Computed values

HSE06 on r2SCAN+rVV10 geometries run on Lu-doped zinc-blende AlN (16.7% of cations replaced), stress-free, one quasi-random Al40Lu8N48 cell (remark: not checked against measurements) finished: energy relative to the wurtzite-type (B4) structure = 82.4 meV per formula unit
HSE06 on r2SCAN+rVV10 geometries run on (Zn, Ta) co-doped layered hexagonal AlN with 4.17% Zn and 2.08% Ta on the cation sites, layers held flat, stress-free, one quasi-random Al45Zn2TaN48 cell (remark: not checked against measurements) finished: energy relative to the wurtzite-type (B4) structure = 206.3 meV per formula unit
HSE06 on r2SCAN+rVV10 geometries run on zinc blende Al0.83Sc0.17N with La on 8.33% of the cation sites, stress-free, one quasi-random Al36Sc8La4N48 cell (remark: not checked against measurements) finished: energy relative to the wurtzite-type (B4) structure = 73.2 meV per formula unit
r2SCAN run on AlN:Sc (layered hexagonal, planarity enforced, 33.3% of all cation sites, alternate (0001) planes doped), stress-free, Al32Sc16N48 cell (remark: not checked against measurements) finished: energy relative to the wurtzite-type (B4) structure = 113.4 meV per formula unit
r2SCAN+rVV10 run on Mg-doped layered hexagonal ZnO (25% of cation sites, layers held flat), stress-free, one quasi-random Zn36Mg12O48 cell (remark: not checked against measurements) finished: energy relative to the wurtzite-type (B4) structure = 59.7 meV per formula unit
HSE06 on r2SCAN+rVV10 geometries run on zinc blende GaN with Hf on 12.5% of the cation sites and compensating vacancies on 4.17% of the cation sites, stress-free, one quasi-random Ga40Hf6N48 cell (remark: not checked against measurements) finished: energy relative to the wurtzite-type (B4) structure = 53.0 meV per formula unit
r2SCAN run on (Ca, Si) co-doped layered hexagonal AlN with 12.5% Ca and 12.5% Si on the cation sites, layers held flat, stress-free, one quasi-random Al36Ca6Si6N48 cell (remark: not checked against measurements) finished: energy relative to the wurtzite-type (B4) structure = 284.1 meV per formula unit
PBEsol run on Mg-doped zinc-blende ZnO (50% of cations replaced), stress-free, one quasi-random Zn24Mg24O48 cell (remark: not checked against measurements) finished: energy relative to the wurtzite-type (B4) structure = 32.0 meV per formula unit
r2SCAN run on column-ordered In-substituted AlN (8.33% of cations, whole columns along c) in the layered hexagonal structure with the buckling fixed at zero, stress-free, Al44In4N48 cell (remark: not checked against measurements) finished: energy relative to the wurtzite-type (B4) structure = 299.1 meV per formula unit
PBEsol run on (Mg, Mo) co-doped layered hexagonal AlN with 25% Mg and 8.33% Mo on the cation sites, layers held flat, stress-free, one quasi-random Al32Mg12Mo4N48 cell (remark: not checked against measurements; a structure wasn't relaxed in its final electronic state; a structure has almost no gap, so the k-mesh may be too coarse; sensitive to the k-mesh or electronic state) finished: energy relative to the wurtzite-type (B4) structure = 68.1 meV per formula unit
LDA run on rock salt Al0.75Sc0.25N with Zr on 18.8% of the cation sites and compensating vacancies on 6.25% of the cation sites, stress-free, one quasi-random Al24Sc12Zr9N48 cell (remark: the same calculation in r2SCAN+rVV10 missed its lab check) finished: energy relative to the wurtzite-type (B4) structure = -59.9 meV per formula unit
PBEsol run on rock salt Al0.75Sc0.25N with In on 16.7% of the cation sites, stress-free, one quasi-random Al28Sc12In8N48 cell (remark: the same calculation in r2SCAN+rVV10 missed its lab check) finished: energy relative to the wurtzite-type (B4) structure = 176.1 meV per formula unit
r2SCAN run on (Zn, W) co-doped layered hexagonal AlN with 6.25% Zn and 2.08% W on the cation sites, layers held flat, stress-free, one quasi-random Al44Zn3WN48 cell (remark: not checked against measurements) finished: energy relative to the wurtzite-type (B4) structure = 215.4 meV per formula unit
HSE06 on r2SCAN+rVV10 geometries run on rock salt GaN with Sb on 4.17% of the cation sites, stress-free, one quasi-random Ga46Sb2N48 cell (remark: the same calculation in r2SCAN+rVV10 missed its lab check; an electronic state is unsure; a structure has almost no gap, so the k-mesh may be too coarse) finished: energy relative to the wurtzite-type (B4) structure = 911.0 meV per formula unit
HSE06 on r2SCAN+rVV10 geometries run on rock-salt GaN doped with 8.33 at.% Sc (cation basis), stress-free, one quasi-random Ga44Sc4N48 cell (remark: the same calculation in r2SCAN+rVV10 missed its lab check) finished: energy relative to the wurtzite-type (B4) structure = 801.4 meV per formula unit
r2SCAN+rVV10 run on layered hexagonal (held flat) AlN with La on 8.33% of the cation sites, with the dopants confined to every second basal plane, stress-free, Al44La4N48 cell (remark: not checked against measurements) finished: energy relative to the wurtzite-type (B4) structure = 325.4 meV per formula unit
r2SCAN+rVV10 run on zinc blende GaN with Sc on 50% of the cation sites, stress-free, one quasi-random Ga24Sc24N48 cell (remark: not checked against measurements) finished: energy relative to the wurtzite-type (B4) structure = 98.7 meV per formula unit
HSE06 on r2SCAN+rVV10 geometries run on rock-salt GaN doped with 4.17 at.% Er (cation basis), stress-free, one quasi-random Ga46Er2N48 cell (remark: the same calculation in r2SCAN+rVV10 missed its lab check) finished: energy relative to the wurtzite-type (B4) structure = 886.5 meV per formula unit
r2SCAN run on cation-deficient rocksalt Al0.75Sc0.25N with 12.5% Ti and 4.17% compensating vacancies on the cation sublattice, stress-free, one quasi-random Al28Sc12Ti6N48 cell (remark: the same calculation in r2SCAN+rVV10 missed its lab check) finished: energy relative to the wurtzite-type (B4) structure = 75.0 meV per formula unit
HSE06 on r2SCAN+rVV10 geometries run on planar-constrained hexagonal h-AlN doped with Si on 6.25% of cation sites and charge-balanced by 2.08% cation vacancies, stress-free, one quasi-random Al44Si3N48 cell (remark: not checked against measurements) finished: energy relative to the wurtzite-type (B4) structure = 215.1 meV per formula unit
LDA run on B3 (zinc blende) GaN containing 18.8 at.% substitutional Be (cation-site basis) and 6.25% compensating V_N (N-site basis), stress-free, one quasi-random Ga39Be9N45 cell (remark: not checked against measurements) finished: energy relative to the wurtzite-type (B4) structure = 41.6 meV per formula unit
r2SCAN run on zinc blende AlN, stress-free (remark: not checked against measurements) finished: energy relative to the wurtzite-type (B4) structure = 48.3 meV per formula unit
r2SCAN run on rock salt GaN with Be on 6.25% of the cation sites and compensating vacancies on 2.08% of the N sites, stress-free, one quasi-random Ga45Be3N47 cell (remark: the same calculation in r2SCAN+rVV10 missed its lab check) finished: energy relative to the wurtzite-type (B4) structure = 871.4 meV per formula unit
r2SCAN run on column-ordered Sc-substituted GaN (50% of cations, whole columns along c) in the layered hexagonal structure with the buckling fixed at zero, stress-free, Ga24Sc24N48 cell (remark: not checked against measurements) finished: energy relative to the wurtzite-type (B4) structure = 97.2 meV per formula unit